DFT results

Ga/F co-doped ZrO2 (antipolar o-phase, Pbca, 3.12% Ga on cation sites, 1.56% F on anion sites) (cell and ions relaxed to zero stress, single Zr31GaO63F SQS cell) was studied in r2SCAN+rVV10, where its effective coordination number of F equals 2.7 and its mean bond length of F equals 2.227 Å.

antipolar orthorhombic (Pbca) HfO2 with La on 12.5% of the cation sites and F on 6.25% of the anion sites (stress-free, one quasi-random Hf28La4O60F4 cell) was studied in r2SCAN+rVV10, where its effective coordination number of F equals 2.6 and its mean bond length of F equals 2.225 Å.

monoclinic (P21/c) HfO2 with Y on 3.12% of cation sites and F on 1.56% of anion sites (cell and ions relaxed to zero stress, single Hf31YO63F SQS cell) was studied in r2SCAN+rVV10, where its effective coordination number of F equals 2.9 and its mean bond length of F equals 2.184 Å.

Within r2SCAN+rVV10, polar orthorhombic (Pca21) ZrO2 with Sc on 3.12% of the cation sites and F on 1.56% of the anion sites (cell and ions relaxed to zero stress, single Zr31ScO63F SQS cell) is found to have an effective coordination number of F of 2.9 and a mean bond length of F of 2.217 Å.

La/F co-doped ZrO2 (antipolar o-phase, Pbca, 12.5% La on cation sites, 6.25% F on anion sites) (cell and ions relaxed to zero stress, single Zr28La4O60F4 SQS cell) was studied in r2SCAN+rVV10, where its effective coordination number of F equals 2.7 and its mean bond length of F equals 2.248 Å.

Within r2SCAN+rVV10, monoclinic (P21/c) HfO2 with Gd on 6.25% of cation sites and F on 3.12% of anion sites (cell and ions relaxed to zero stress, single Hf30Gd2O62F2 SQS cell) is found to have an effective coordination number of F of 2.8 and a mean bond length of F of 2.204 Å.

polar orthorhombic (Pca21) ZrO2 with Ga on 6.25% of the cation sites and F on 3.12% of the anion sites (stress-free, one quasi-random Zr30Ga2O62F2 cell) was studied in r2SCAN+rVV10, where its effective coordination number of F equals 2.7 and its mean bond length of F equals 2.182 Å.

tetragonal (P42/nmc) ZrO2 with N on 1.56% of the anion sites and F on 1.56% of the anion sites (fully relaxed Zr32O62NF supercell) was studied in r2SCAN+rVV10, where its effective coordination number of F equals 3.2 and its mean bond length of F equals 2.286 Å.